* BaAl2 (space group Imma): r2SCAN (remark: metallic, and in good metals electrons carry most of the heat) ratio of bulk modulus to shear modulus 1.14, longitudinal speed of sound 4.59 km/s, shear sound velocity 2.92 km/s, mean sound velocity v_m 3.21 km/s, characteristic Debye temperature Θ 318 K, amorphous limit of the lattice thermal conductivity 0.64 W m⁻¹ K⁻¹
* CuTaNbTe4 (space group Pm): r2SCAN (remark: metallic, and in good metals electrons carry most of the heat) ratio of bulk modulus to shear modulus 1.89, longitudinal speed of sound 3.62 km/s, shear sound velocity 2.02 km/s, mean sound velocity v_m 2.24 km/s, characteristic Debye temperature Θ 229 K, amorphous limit of the lattice thermal conductivity 0.50 W m⁻¹ K⁻¹
* K3Cu3As2 (space group R-3m): r2SCAN ratio of bulk modulus to shear modulus 2.12, longitudinal speed of sound 3.39 km/s, shear sound velocity 1.83 km/s, mean sound velocity v_m 2.04 km/s, characteristic Debye temperature Θ 209 K, amorphous limit of the lattice thermal conductivity 0.47 W m⁻¹ K⁻¹
* Fe2Co2Ge (space group R-3m): r2SCAN (remark: metallic, and in good metals electrons carry most of the heat) ratio of bulk modulus to shear modulus 2.07, longitudinal speed of sound 5.92 km/s, shear sound velocity 3.21 km/s, mean sound velocity v_m 3.58 km/s, characteristic Debye temperature Θ 470 K, amorphous limit of the lattice thermal conductivity 1.3 W m⁻¹ K⁻¹
* Fe3Pt (space group Fm-3m): r2SCAN (remark: metallic, and in good metals electrons carry most of the heat) ratio of bulk modulus to shear modulus 2.54, longitudinal speed of sound 5.11 km/s, shear sound velocity 2.60 km/s, mean sound velocity v_m 2.91 km/s, characteristic Debye temperature Θ 368 K, amorphous limit of the lattice thermal conductivity 1.0 W m⁻¹ K⁻¹
* SrPtZn4 (space group P-6m2): r2SCAN (remark: metallic, and in good metals electrons carry most of the heat) ratio of bulk modulus to shear modulus 2.92, longitudinal speed of sound 3.79 km/s, shear sound velocity 1.84 km/s, mean sound velocity v_m 2.06 km/s, characteristic Debye temperature Θ 233 K, amorphous limit of the lattice thermal conductivity 0.60 W m⁻¹ K⁻¹
* Ba2Cu2ThSe5 (space group C2/m): r2SCAN+rVV10 ratio of bulk modulus to shear modulus 1.80, longitudinal speed of sound 3.65 km/s, shear sound velocity 2.06 km/s, mean sound velocity v_m 2.29 km/s, characteristic Debye temperature Θ 229 K, amorphous limit of the lattice thermal conductivity 0.49 W m⁻¹ K⁻¹
* SrYAuSi3 (space group Fmmm): r2SCAN (remark: metallic, and in good metals electrons carry most of the heat) ratio of bulk modulus to shear modulus 1.53, longitudinal speed of sound 5.24 km/s, shear sound velocity 3.10 km/s, mean sound velocity v_m 3.43 km/s, characteristic Debye temperature Θ 368 K, amorphous limit of the lattice thermal conductivity 0.82 W m⁻¹ K⁻¹
* AgAuSe (space group C2/m): r2SCAN (remark: metallic, and in good metals electrons carry most of the heat) ratio of bulk modulus to shear modulus 2.25, longitudinal speed of sound 2.34 km/s, shear sound velocity 1.23 km/s, mean sound velocity v_m 1.38 km/s, characteristic Debye temperature Θ 144 K, amorphous limit of the lattice thermal conductivity 0.33 W m⁻¹ K⁻¹
* Ca2IrCuAl (space group Imm2): r2SCAN (remark: metallic, and in good metals electrons carry most of the heat) ratio of bulk modulus to shear modulus 2.09, longitudinal speed of sound 4.52 km/s, shear sound velocity 2.44 km/s, mean sound velocity v_m 2.72 km/s, characteristic Debye temperature Θ 295 K, amorphous limit of the lattice thermal conductivity 0.69 W m⁻¹ K⁻¹
* AlGeSe (space group R-3m): r2SCAN+rVV10 ratio of bulk modulus to shear modulus 1.64, longitudinal speed of sound 4.09 km/s, shear sound velocity 2.37 km/s, mean sound velocity v_m 2.63 km/s, characteristic Debye temperature Θ 271 K, amorphous limit of the lattice thermal conductivity 0.59 W m⁻¹ K⁻¹
* CaAu6Zn (space group P4/mmm): r2SCAN (remark: metallic, and in good metals electrons carry most of the heat) ratio of bulk modulus to shear modulus 6.22, longitudinal speed of sound 3.12 km/s, shear sound velocity 1.13 km/s, mean sound velocity v_m 1.29 km/s, characteristic Debye temperature Θ 141 K, amorphous limit of the lattice thermal conductivity 0.41 W m⁻¹ K⁻¹
* Na14Cd2O9 (space group P-3): r2SCAN ratio of bulk modulus to shear modulus 1.87, longitudinal speed of sound 5.54 km/s, shear sound velocity 3.10 km/s, mean sound velocity v_m 3.45 km/s, characteristic Debye temperature Θ 419 K, amorphous limit of the lattice thermal conductivity 1.1 W m⁻¹ K⁻¹
* pyrochlore Tm2Ru2O7: r2SCAN ratio of bulk modulus to shear modulus 2.15, longitudinal speed of sound 6.43 km/s, shear sound velocity 3.44 km/s, mean sound velocity v_m 3.85 km/s, characteristic Debye temperature Θ 507 K, amorphous limit of the lattice thermal conductivity 1.5 W m⁻¹ K⁻¹
* Y4Si3 (space group I-43d): r2SCAN (remark: metallic, and in good metals electrons carry most of the heat) ratio of bulk modulus to shear modulus 1.54, longitudinal speed of sound 5.63 km/s, shear sound velocity 3.32 km/s, mean sound velocity v_m 3.68 km/s, characteristic Debye temperature Θ 378 K, amorphous limit of the lattice thermal conductivity 0.81 W m⁻¹ K⁻¹
* Ca2ScAg2 (space group P4/mbm): r2SCAN (remark: metallic, and in good metals electrons carry most of the heat) ratio of bulk modulus to shear modulus 2.42, longitudinal speed of sound 4.04 km/s, shear sound velocity 2.08 km/s, mean sound velocity v_m 2.33 km/s, characteristic Debye temperature Θ 234 K, amorphous limit of the lattice thermal conductivity 0.52 W m⁻¹ K⁻¹